Computed values

## orthorhombic InPbClI2 (Cmcm), nanosheet, 2L
HSE06 results
IP: 5.8 eV

## orthorhombic SrO3(100) surface (Aea2), film 11.7 angstroms in thickness
mBEEF results
IP: 4.4 eV